Formula	Space group	Case	Theory	Remark	Result
amorphous In2O3	-	O atom (bonded to 4 In at 2.11 to 2.41 Å), defect-free, quenched sample 6	r2SCAN with semicore states	such values missed their lab check; a learned potential made the glass	¹⁷O NMR quadrupolar coupling parameter C_Q 3.78 MHz
monoclinic HfO2	-	complex formed by the copper interstitial and a zirconium-for-hafnium substitution, charge -1, atom: Zr with 7 O at 2.12 to 2.30 Å and 1 Cu at 2.58 Å, part of the defect	PBEsol ΔSCF on r2SCAN geometries	such values missed their lab check, which had only other elements	Zr 3d binding energy minus that of zirconium substituting for hafnium in charge state 0 -1.32 eV
cubic Y2O3	Ia-3	N on O's site next to a vacancy of O, charge 0, spin 1/2, about C1 symmetry, nucleus: O with 4 Y at 2.22 to 2.35 Å, 2.22 Å from the atom with the most spin	HSE06	-	¹⁷O A-tensor eigenvalue of smallest magnitude -9.56 MHz; ¹⁷O principal hyperfine coupling constant (middle by magnitude) -10.1 MHz; ¹⁷O principal hyperfine coupling constant (largest in magnitude) -19.2 MHz; core contribution to the ¹⁷O Fermi contact term 2.20 MHz
Cu(hfac)(cod) adsorbed on Al-terminated θ-CuAl2(001) precovered with 21.9 Cu per nm²	-	1.83 nm² cell, cod: 1,5-cyclooctadiene, hfac: hexafluoroacetylacetonate	rev-vdW-DF2	the surface itself rearranges; the layer rearranges into a lower form than its reference; an adsorbed state may be short-lived; it may split as it lands; the layer is metastable	Cu–O bond length in the adsorbate 2.12 Å; maximum C-F bond length within the adsorbate 1.37 Å